DFT results

We ran DFT-HSE06 on an aluminum-for-magnesium substitution next to a nitrogen-for-oxygen substitution in rock-salt MgO (charge-state-specific ground-state geometry) (remark: the pair may not be bound; the supercell may bias an open shell's anisotropy; not checked against measurements) and found that its formation enthalpy change ΔHf of the defect (q = +2, EF = E_VBM) at -1.5% hydrostatic volumetric strain is 41 meV, its formation enthalpy change ΔHf of the defect (q = +2, EF = E_VBM) at +1.5% hydrostatic volumetric strain is -42 meV, its change in defect formation energy at -2% biaxial strain in the (001) plane, most favorable orientation, charge state +2, Fermi level at the VBM is 146 meV, its change in defect formation energy at +2% biaxial strain in the (001) plane, most favorable orientation, charge state +2, Fermi level at the VBM is -74 meV, its strain-induced shift in formation energy for the lowest-energy defect orientation, uniaxial stress along [110], -1% strain, q = +2, EF = E_VBM is 66 meV and its strain-induced shift in formation energy for the lowest-energy defect orientation, uniaxial stress along [110], +1% strain, q = +2, EF = E_VBM is 62 meV.

When Sn on the W site at the (112)[1-10] symmetric tilt grain boundary in C11b WSi2 (ground-state solute position, one solute per 0.82 nm² of boundary) is calculated with DFT-r2SCAN, the d_min(Sn-Si) at the Sn solute is 2.67 Å, the d_min(Sn-W) at the Sn solute is 3.39 Å and the atomic volume of the Sn solute (Voronoi) is 17.9 Å^3.